Simulation summary

Q: What does DFT-HSE06 give for barium diselenide (#15)?
A: The theoretical least direct gap is 1.72 eV.

Q: What does DFT-HSE06 give for GaZnGeP3 (#8)?
A: The net moment is 0.00 μB/atom.